Simulation summary

rhombohedral Ba3La4O9 [R3, no. 146] was studied in HSE06 hybrid DFT, where its formation energy equals -3.19 eV/atom. Within r2SCAN+D3(BJ)-ATM, rhombohedral MoPd4 [R-3m, no. 166] is found to have a density of states within about 0.2 eV of the Fermi level of 1.131 states/eV per atom. A 2D sheet of orthorhombic GaAlSe3 [Cmc2_1, no. 36] (thickness 1 layer) was studied in HSE06+D3, where its calculated band gap equals 2.97 eV. The H(i)× defect in tetragonal Fe4Pt3Pd [P4/mmm, no. 123] (vs. pure elements, 32 atoms/cell) was studied in DFT (PBEsol), where its formation energy equals -0.04 eV.